Simulation summary

formula	symmetry	system	functional	remark	surface energy [J m-2]
Ti3Ir2NiGa3	P-62m	(10-10) surface, 6.1 Å film	vdW-DF-cx	doubtful: it includes the strain energy of another functional's geometry	2.78
Ir3RhIn4 (100)	I4/mmm, no. 139	d_slab = 11.4 Å	DFT-HSE06	doubtful: it includes the strain energy of another functional's geometry	1.19
La4AuAg2Ga (10-10)	R-3m, no. 166	d_slab = 7.6 Å	DFT-HSE06	doubtful: it includes the strain energy of another functional's geometry	0.91
Ta2MoMn (110)	P4/mmm, no. 123	d_slab = 4.4 Å	PBEsol+SOC	doubtful: it includes the strain energy of another functional's geometry	2.96
LiCl (110)	P4_2/mnm, no. 136	d_slab = 11.6 Å	DFT-PBEsol	-	0.54
MgGa2GeN4	I-42m	(100) surface, 4.6 Å film	DFT-PBEsol	-	3.01
LaTaO4 (110)	Cmc2_1, no. 36	d_slab = 7.6 Å	DFT-PBEsol	-	0.97
CuAl4 (10-11)	R-3m, no. 166	d_slab = 7.3 Å	DFT (LDA)	doubtful: it includes the strain energy of another functional's geometry	1.06
HfTaSi	P4/nmm	(100) surface, 11.3 Å film	SCAN+rVV10	-	2.82
Pt2Ni3Al5 (101)	P4/mmm, no. 123	d_slab = 11.6 Å	DFT-HSE06	doubtful: it includes the strain energy of another functional's geometry	2.15
Mg2CdS2Se (010)	Cmc2_1, no. 36	d_slab = 10.7 Å	DFT-r2SCAN	-	0.53
Ti6Sn2O (0001)	P-3m1, no. 164	d_slab = 18.9 Å	SOGGA	doubtful: it includes the strain energy of another functional's geometry	2.09
MgZnSe2	Pna21	(110) surface, 10.7 Å film	DFT-PBEsol	-	0.56
La3Zn2	I4/mmm	(101) surface, 7.3 Å film	DFT-r2SCAN	-	0.97
InAl2P2Sb (100)	I-4m2, no. 119	d_slab = 4.1 Å	DFT-PBEsol	-	0.60
AlSiCN (11-20)	P3m1, no. 156	d_slab = 7.7 Å	DFT-PBEsol	-	2.60
CoIn8	P-62m	(10-10) surface, 20.2 Å film	DFT-r2SCAN	-	0.50
Sr2Sb2Te (101)	I4/mmm, no. 139	d_slab = 16.6 Å	DFT-r2SCAN	-	0.37
Sr3PtGa3Ge2 (10-10)	P-62m, no. 189	d_slab = 6.2 Å	DFT-HSE06	doubtful: it includes the strain energy of another functional's geometry	0.87
SnGe3Se3Te (010)	Cm, no. 8	d_slab = 10.1 Å	PET-OMat-S (machine-learned potential)	-	0.30
SrMg3SnN4 (010)	Cm, no. 8	d_slab = 3.4 Å	DFT-r2SCAN	-	1.42
BaTiRhP2 (100)	I-4m2, no. 119	d_slab = 3.9 Å	BEEF-vdW	doubtful: it includes the strain energy of another functional's geometry	1.17
La3NiSi3 (010)	Imm2, no. 44	d_slab = 4.3 Å	DFT-HSE06	doubtful: it includes the strain energy of another functional's geometry	1.25
In3Ga2As5 (100)	C2, no. 5	d_slab = 9.4 Å	MACE-MPA-0 (machine-learned potential)	-	0.74
Y2Au2Bi	P4/mbm	(100) surface, 3.9 Å film	optB88-vdW	doubtful: it includes the strain energy of another functional's geometry	1.03
Fe3Al2Si (10-10)	P6_3/mmc, no. 194	d_slab = 8.3 Å	DFT-HSE06	doubtful: it includes the strain energy of another functional's geometry	1.63
In3AsSSe2	Pmn21	(100) surface, 8.2 Å film	DFT-r2SCAN	-	0.37
Sc2Ge	P4/nmm	(101) surface, 10.6 Å film	rev-vdW-DF2	doubtful: it includes the strain energy of another functional's geometry	1.66
MnRuCoGa (110)	F-43m, no. 216	d_slab = 8.2 Å	PET-OMat-S (machine-learned potential)	-	2.03
V4SiSb2 (101)	I4/mcm, no. 140	d_slab = 6.3 Å	WC	doubtful: it includes the strain energy of another functional's geometry	1.80
Ba2Fe2OSe2F2	I4/mmm	(100) surface, 8.2 Å film	DFT-r2SCAN	-	0.71
ZrFe4Si2 (001)	P4_2/mnm, no. 136	d_slab = 5.5 Å	DFT-r2SCAN	-	2.30